Q: What does HSE06 give for the indium–carbon complex (In_Hf–C_O) in monoclinic HfO2 (charge 0, spin 1/2, on the O site with 3 Hf at a mean 2.08 Å, about C1 symmetry, nucleus: Hf with 7 O at 2.04 to 2.26 Å, 3.02 Å from the atom with the most spin)?
A: The spin-up minus spin-down electron count in the atom's Voronoi cell is 0.010 electrons, the PAW-sphere s spin population of the atom is 0.001 electrons, the spin-up minus spin-down p occupation in the atom's PAW sphere is 0.001 electrons and the N_d↑ − N_d↓ in the atom's PAW sphere is 0.009 electrons.

Q: What does r²SCAN on HSE06 geometries give for calcium incorporated on the silicon sublattice in 4H-CSi (4H polytype, charge +1, spin 3/2, on the quasi-cubic site of Si, about Cs symmetry, nucleus: C with 4 Si at 1.88 to 1.89 Å, 2.86 Å from the atom with the most spin, mean of 2 alike) (remark: a state with opposed spins is lower; the ground state is unsure)?
A: The spin-up minus spin-down electron count in the atom's Voronoi cell is 0.056 electrons.